Calculated properties

bare monoclinic ZrO2(-111), surface Zr atom (bonded to 6 O, and to Cl of the adsorbate; 1.0 Å below the adsorbate-free surface's top heavy atom; one of 2 alike) beside intact adsorbed MoO2Cl2, coverage 0.75 per nm²
functional: r2SCAN ΔSCF on r2SCAN+rVV10 geometries
remark: its lab check passed, but had no case like this; at best metastable, as a reacted form is lower; less sure for a transition metal in a compound
core-level Zr 3d5/2 binding-energy shift (relative to the substrate's own line): 0.06 eV
initial-state part of the Zr 3d5/2 shift (relative to the substrate's own line): 0.04 eV
final-state (screening) part of the Zr 3d5/2 shift (relative to the substrate's own line): 0.02 eV